Within r2SCAN, ScNi4Zn (F-43m) (+1.5% biaxial strain in the (001) plane) is found to have a mean atomic volume of 12.6 Å³ per atom. hexagonal cobalt carbodiimide (No. 194) was studied in PBEsol, where its mean atomic volume equals 8.5 Å³ per atom. TiRhCu2 (I4/mmm) was studied in MACE-MPA-0 (machine-learned potential), where its mean atomic volume equals 13.4 Å³ per atom. tetragonal MgAg2SnSe4 (No. 121) (biaxial ε_∥ = +1.5%, (110) plane) was studied in vdW-DF2, where its mean atomic volume equals 31.0 Å³ per atom.